DFT results

The (11-20) surface of PbGeCSi (space group R3m) (3.8 Å film) was studied in GGA-PBEsol, where its surface energy per unit area equals 0.87 J m⁻².

A neutral O vacancy (next to 2 Cu and 2 Sn) in CuSn3O4 (space group Pmm2) (32-atom cell, from the pure elements) was studied in r²SCAN (remark: doubtful: it includes the strain energy of another functional's geometry), where its formation enthalpy equals 2.42 eV.

InGa3Al2Sb6 (space group P3m1) was studied in PET-OMat-S (machine-learned potential), where its C44 equals 21.07 GPa, its ν (Hill average) equals 0.258 and its estimated Vickers hardness (empirical correlation) equals 3.691 GPa.

K4HgAsP (space group R3m, rhombohedral) was studied in WC, where its effective mass of electrons equals 0.27 mₑ.

A neutral Ti monovacancy in TiNbCN (space group P-1, triclinic) (supercell of 32 atoms) was studied in vdW-DF-C09, where its DOS within ~0.4 eV of EF equals 0.314 states/eV per atom.

Within GGA-PBEsol, Cd4TeS3 (space group P-43m, cubic) is found to have a largest normal-mode wavenumber at the simulation cell's Brillouin-zone center of 264.6 cm-1 and an enthalpy of mixing ΔH_mix from the F-43m end members CdS and CdTe of 30.13 meV per atom.

The (11-20) surface plane of ZnSiBi2 (space group R3m, rhombohedral) (9.0 Å thick layer) was studied in r²SCAN+SOC (remark: doubtful), where its DOS within ~0.2 eV of EF equals 0.211 states/eV per atom.

The (10-10) surface plane of wurtzite GaSb (space group P63mc, hexagonal) (15.2 Å thick layer) was studied in LDA, where its VBM depth below vacuum equals 4.69 eV. In experiments on GaSb (F-43m), the ionisation energy is 4.76 eV.

Neutral F in an interstitial position in Li16Nb2N8O (space group R-3, rhombohedral) (27 atoms per supercell, pure elements as reference) was studied in GGA-PBEsol (remark: doubtful: it includes the strain energy of another functional's geometry), where its formation enthalpy equals -2.22 eV.

Within PBE+D3(BJ), a neutral Se-on-S antisite in Ga2SeS (space group P-6m2, hexagonal) (72 atoms per supercell, pure elements as reference) is found to have a formation enthalpy of 0.30 eV.

Within GGA-PBEsol, a (001) film of NiGe (about 12 Å thick) is found to have a lattice constant a of 3.433 angstrom, a b lattice parameter of 5.321 angstrom, a mean nearest-neighbor separation of 2.329 angstrom and a thickness excluding van der Waals radii of 10.26 angstrom.

Y4Sc2AlInN8 (space group Pm, monoclinic) was studied in GGA-PBE, where its average distance between Al and its 6 nearest neighbours equals 2.228 angstrom and its average distance between In and its 6 nearest neighbours equals 2.348 angstrom.